Simulation summary

Within DFT (r2SCAN), nitrogen substituting for oxygen in amorphous indium gallium oxide with In:Ga = 1:2 (at an O site originally bonded to Ga at 1.78 Å, In at 2.05 Å, In at 2.12 Å, Fermi level at the conduction band minimum, against ½N2 and ½O2) (remark: a learned potential made the glass; not checked against measurements, and a related check on crystals missed; one site in one model; includes a lasting rearrangement of the glass; the holes would rather be in the valence band) is found to have a formation energy of the defect in the +1 charge state of 6.39 eV.

Al(acac)(CH3) adsorbed on Ru(0001) (acac: acetylacetonate) was studied in rev-vdW-DF2 (remark: this method missed its lab check), where its formation energy relative to Al(s), CH₄(g), H₂O(g) and H₂(g) equals 1.64 eV.

interstitial O in amorphous In-Zn oxide (In:Zn = 1:3) (at a site where it rests at charge 0 as a peroxide ion, with O bonded to Zn at 2.06 Å, Zn at 2.06 Å, In at 2.40 Å, and O bonded to Zn at 1.96 Å, Zn at 2.16 Å, Zn at 2.24 Å, Fermi level at the conduction band minimum, against ½O2) was studied in DD-PBE0 (remark: a learned potential made the glass; not checked against measurements, and a related check on crystals missed; one site in one model; includes a lasting rearrangement of the glass), where its formation energy of the defect in the -2 charge state equals -1.20 eV.

SiN(CH₃)₂ adsorbate on NbSi₂(10-12), Si-terminated was studied in RPBE//rev-vdW-DF2 (remark: the same calculation in rev-vdW-DF2 missed its lab check), where its formation energy w.r.t. CH₄(g) + NH₃(g) + SiH₄(g) + H₂(g) equals 1.41 eV.

the molecular O₂ interstitial defect in a-InGaZnO₄ cooled at a rate of 3 K ps⁻¹ (at a site beside a void where it rests at charge 0 as a triplet O2 molecule, with O bonded to Zn at 2.43 Å, and O bonded to no metal, Fermi level at the conduction band minimum, against O2 gas) was studied in hybrid DFT (HSE06) (remark: a learned potential made the glass; not checked against measurements, and a related check on crystals missed; without dispersion; one site in one model; includes a lasting rearrangement of the glass), where its formation energy of the defect in the 0 charge state equals 1.13 eV.

O interstitial in 2:3:1 (In:Ga:Zn) amorphous In-Ga-Zn oxide (at a site where it rests at charge 0 as a peroxide ion, with O bonded to Ga at 1.94 Å, In at 2.25 Å, Ga at 2.29 Å, and O bonded to In at 2.21 Å, In at 2.35 Å, Fermi level at the conduction band minimum, against ½O2) was studied in DD-PBE0 (remark: a learned potential made the glass; not checked against measurements, and a related check on crystals missed; one site in one model), where its formation energy of the defect in the 0 charge state equals 1.15 eV and its formation energy of the defect in the -2 charge state equals -1.79 eV.

C2/TiSi(210) (Si termination, lattice parameters b < c < a) was studied in rev-vdW-DF2 (remark: this method missed its lab check), where its E_f (vs. CH₄(g), H₂(g)) equals 3.48 eV.

Within RPBE//rev-vdW-DF2, SiCl₂F adsorbed on the (131) surface of C54-phase TiSi₂ with mixed Si/Ti termination (lattice parameters a < b < c) (remark: the same calculation in rev-vdW-DF2 missed its lab check; some starts fell apart, so it may be short-lived) is found to have a formation energy w.r.t. HF(g) + SiH₄(g) + HCl(g) + H₂(g) of -3.53 eV.

SiHOCH(CH₂N(CH₃)₂)(CH₃) on Ni(111) was studied in optB88-vdW//rev-vdW-DF2 (remark: the same calculation in rev-vdW-DF2 missed its lab check), where its formation energy against CH₄(g), NH₃(g), H₂O(g), SiH₄(g) and H₂(g) equals 1.60 eV.

SiH2SiH2 adsorbed on Si-terminated ZrSi2(021) (axes c < a < b) was studied in r2SCAN+rVV10//rev-vdW-DF2 (remark: the same calculation in rev-vdW-DF2 missed its lab check), where its E_f (vs. SiH₄(g), H₂(g)) equals -2.12 eV.

Within RPBE//rev-vdW-DF2, cyclo[CCH(O)CH₂CH₂CCHCH₂CH₂]* on Rh(211) (remark: the same calculation in rev-vdW-DF2 missed its lab check) is found to have an E_form (ref. H₂O(g), CH₄(g), H₂(g)) of 10.61 eV.

the adsorption system SiH₂OC(CH₃)(CHC(CH₃)(O)) on platinum (111) was studied in optB88-vdW//rev-vdW-DF2 (remark: the same calculation in rev-vdW-DF2 missed its lab check; some starts fell apart, so it may be short-lived), where its formation energy w.r.t. CH₄(g) + H₂O(g) + SiH₄(g) + H₂(g) equals 2.36 eV.

a Ge vacancy near the interface of pseudomorphic Si0.5Ge0.5 on Si(001) (0.7 Å into the Si0.5Ge0.5 from interface 1, at a site bonded to 1 Ge + 3 Si, Fermi level at the VBM of Si0.5Ge0.5, against Ge) was studied in HISS (remark: one site in one model; includes a wider rearrangement of the stack; not checked against measurements), where its formation energy, charge state -2 equals 5.20 eV.

Within DFT (r2SCAN), Cl_i in amorphous In₂O₃ (at a site where it rests at charge -1 as a chloride ion, with Cl bonded to In at 2.67 Å, In at 2.73 Å, In at 2.75 Å, In at 2.77 Å, In at 2.90 Å, Fermi level at the conduction band minimum, against ½Cl2) (remark: a learned potential made the glass; not checked against measurements; one site in one model) is found to have a formation energy of the defect in the -1 charge state of -0.17 eV.

SiH₂N(CH₃)₂ adsorbed on Ni-terminated δ-Ni₂Si(100) (axes b < a < c) was studied in optB88-vdW//rev-vdW-DF2 (remark: the same calculation in rev-vdW-DF2 missed its lab check), where its formation energy w.r.t. CH₄(g) + NH₃(g) + SiH₄(g) + H₂(g) equals -0.65 eV.

Ta((CH3)3CN)(HN(CH3)2)(N(CH3)2)2(NH) adsorbed on N-terminated ε-TaN(10-11) was studied in r2SCAN+rVV10//rev-vdW-DF2 (remark: the same calculation in rev-vdW-DF2 missed its lab check), where its formation energy relative to Ta(s), CH₄(g), NH₃(g) and H₂(g) equals 3.32 eV.